DFT results

- monoclinic Ag2CdSiSe2Te2 (space group C2, monoclinic): MACE-MPA-0 (machine-learned potential) formation energy -0.28 eV per atom
- layered hexagonal MgMoN2, under uniaxial strain of +1.6% in the [11-20] direction, other dimensions fixed: DFT (PBEsol) calculated smallest direct gap 1.530 eV
- AgCuHgSnS4 (space group I-4): r²SCAN+SOC volume 22.9 Å³ per atom
- A15 V3Sn: HSE06 hybrid DFT (remark: without LO-TO splitting) highest zone-center phonon frequency 271 cm⁻¹
- TiNbCoSi2 (space group I-4m2), at 7.5 GPa: TM net magnetic moment 0.39 μB per atom
- trigonal calcium scandium copper germanide CaScCu2Ge2 (space group P-3m1, trigonal): DFT (PBEsol) volume 17.7 Å³ per atom
- cubic barium aluminum tantalum oxide Ba2AlTaO6 (space group Fm-3m, cubic): GW (G₀W₀@HSE06) calculated band gap 5.86 eV
- YVOSe2 (space group C2/m): r²SCAN+D3(BJ) volume 17.7 Å³ per atom